First-principles data

At the HSE06 level, a Sc dopant on an Y site (next to 2 P, 1 S and 3 Se) in Y<sub>8</sub>P<sub>3</sub>Se<sub>4</sub>S (R-3m) (1 in every 16 substituted) shows a density of states within about 0.4 eV of the Fermi level of 0.292 states/eV per atom.
At the r²SCAN level, an Al dopant on a Si site in Zn<sub>2</sub>CaSi<sub>2</sub> (I4/mmm) (1 in every 10 substituted) shows a density of states within about 0.4 eV of the Fermi level of 0.174 states/eV per atom.
According to HLE17, a Bi dopant on a Ge site in SnSrGeO<sub>5</sub> (C2/c) (1 in every 4 substituted) has a net spin moment of the cell of 1 μB and a largest spin moment on one atom of 0.217 μB.
According to HSE06, the (110) surface of TiRu2Ni3Al4 (P4mm) (8.4 Å film) (remark: doubtful) has a density of states within about 0.2 eV of the Fermi level of 0.308 states/eV per atom.
According to optB88-vdW, a neutral Ge self-interstitial in InSc<sub>4</sub>GeC<sub>2</sub> (P-6m2) (32-atom supercell, referenced to the pure elements) (remark: doubtful: it includes the strain energy of another functional's geometry) has a defect formation energy of 1.68 eV.
According to PBEsol+DMFT, Si substituting for Al in MnFe2Al (I4/mmm) (1 in 8) has a largest lasting moment of a d shell in the paramagnet of 2.409 μB and a largest instantaneous moment of a d shell of 2.845 μB.
At the SevenNet-0 (machine-learned potential) level, Sc5RhPd4 (P4/mmm) shows an energy of formation of -0.94 eV/atom.
At the OFR2 level, a W dopant on a Si site in tetragonal SiS<sub>2</sub> (1 in every 8 substituted) shows an onset of strong absorption (10 per μm) of 2.542 eV, a reflectance at 589 nm of 23.12 %, a refractive index at 589 nm of 2.850, an extinction coefficient at 589 nm of 0.072, a refractive index at 193 nm of 2.294 and an extinction coefficient at 193 nm of 1.775.
At the r²SCAN level, the NiRhMg<sub>4</sub>(110) surface (P4/mmm) (8.8-Å-thick slab) shows a surface energy of 1.31 J/m2.
According to r²SCAN, a neutral P vacancy (site 1 of 5) in In3Ga5P5As3 (Pmm2) (32-atom cell) has a mean outward shift of the defect site's first shell of neighbours of -0.212 Å and a largest shift of a host atom of 0.427 Å.
At the rev-vdW-DF2 level, a (100)-oriented slab of AlPdMg<sub>4</sub> (approximately 10 Å thick, with Cd on the outermost Mg sites) shows a density of states within about 0.2 eV of the Fermi level of 0.418 states/eV per atom.
At the PBEsol level, a neutral As-site vacancy (site 1 of 2) in Ga<sub>6</sub>NP<sub>3</sub>As<sub>2</sub> (P1) (24-atom supercell, referenced to the pure elements) shows a defect formation energy of 2.01 eV.
According to MS-B86bl, a neutral Fe-site vacancy in FeW<sub>2</sub>Ta<sub>3</sub> (P4/mmm) (24-atom supercell, referenced to the pure elements) (remark: doubtful: it includes the strain energy of another functional's geometry) has a defect formation energy of 2.55 eV.
According to HSE06+D3, Bi<sub>2</sub>Sb<sub>2</sub>S<sub>3</sub>Te<sub>3</sub> (Pm) has a lattice constant a of 7.172 Å, a lattice constant b of 4.126 Å, a lattice constant c of 10.48 Å, a density of 6.293 g/cm³, a mean distance to the nearest neighbour of 2.769 Å and a β of the conventional cell of 104.1 °.
According to HSE06, a nanosheet of FeGeOSe (Pca2<sub>1</sub>) (1L) (remark: not the ground state) has an electron affinity of 3.42 eV.
According to MACE-MPA-0 (machine-learned potential), FeNb<sub>5</sub> (Cmmm) has a lowest optical phonon at the zone centre (negative if imaginary) of 119.8 cm⁻¹.
According to r²SCAN, the RuLiO<sub>3</sub>(11-20) surface (R3c) (10.0-Å-thick slab) has a work function of 5.84 eV.
According to PBEsol+SOC, a Ga dopant on a Ta site in ferroelectric TaLiO<sub>3</sub> (R3c) (x_Ga = 25%) has a net spin moment of the cell of 1.998 μB, a largest spin moment on one atom of 0.522 μB and a largest orbital moment on one atom, in size of 0.003 μB.
According to r²SCAN, Mo2AsS2 (P-1) has a density of states within about 0.4 eV of the Fermi level of 0.348 states/eV per atom.
At the PBEsol level, a nanosheet of Ga<sub>2</sub>In<sub>2</sub>S<sub>3</sub>Se shows a hole mass (harmonic mean over directions) of 3.481 m_e.
At the LDA level, the Ag<sub>4</sub>Si(110) surface (P-42<sub>1</sub>c) (7.7-Å-thick slab) (remark: doubtful) shows a density of states within about 0.2 eV of the Fermi level of 0.254 states/eV per atom.
According to r²SCAN, a neutral O-site vacancy (site 2 of 3) in RuLaBa<sub>2</sub>O<sub>6</sub> (P-1) (supercell size: 30 atoms) (remark: not the ground state) has a theoretical widest gap near the Fermi level of 0.383 eV and a theoretical gap between filled and empty levels of 0.000 eV.
At the r²SCAN level, GaAuS<sub>2</sub> (R-3m) shows an energy of formation of -0.52 eV/atom.
At the HSE06 level, the BiIn<sub>2</sub>Sr(001) surface (Pmmn) (15.2-Å-thick slab) shows a theoretical band gap of 0.00 eV.